Simulation summary

InAlSb2 (space group R3m), (11-20) surface, 9.0 Å film / PET-MAD-S 1.6 (machine-learned potential) / surface energy γ: 0.53 J/m2